monoclinic hafnium oxide, Si–Cu complex (Si_Hf–Cu_i), charge 0, spin 1/2, about C1 symmetry, nucleus: O with 1 Cu at 2.08 Å and 3 Hf at 2.11 to 2.17 Å, 2.08 Å from the atom with the most spin
functional: DD-PBE0 on HSE06 geometries
¹⁷O hyperfine coupling (A_xx + A_yy + A_zz)/3: -51.5 MHz
anisotropic ¹⁷O hyperfine coupling constant b (A∥ = a + 2b): -7.60 MHz
Voronoi spin population of the atom: 0.053 electrons

corundum (alumina), La–O complex (La_Al–O_i), charge +2, spin 1, about C1 symmetry, nucleus: O with 1 O at 1.32 Å, 1 Al at 1.79 Å and 1 La at 2.52 Å, part of the defect, 3.96 Å from the atom with the most spin
functional: hybrid DFT (HSE06)
¹⁷O hyperfine coupling (A_xx + A_yy + A_zz)/3: -21.1 MHz
anisotropic ¹⁷O hyperfine coupling constant b (A∥ = a + 2b): -46.4 MHz
¹⁷O C_Q: 14.6 MHz
η: 0.84
Voronoi spin population of the atom: 0.507 electrons
integrated s spin density inside the atomic PAW sphere: 0.008 electrons

monoclinic zirconia [P2_1/c], Al–Y complex (Al_Zr–Y_Zr), charge -1, spin 1/2, about C1 symmetry, nucleus: O with 3 Zr at 2.11 to 2.17 Å and 1 O at 2.18 Å, 2.18 Å from the atom with the most spin
functional: DD-PBE0 on HSE06 geometries
remark: this charge is never the stable one
¹⁷O hyperfine coupling (A_xx + A_yy + A_zz)/3: -64.8 MHz
anisotropic ¹⁷O hyperfine coupling constant b (A∥ = a + 2b): -67.3 MHz
¹⁷O C_Q: -5.74 MHz
Voronoi spin population of the atom: 0.411 electrons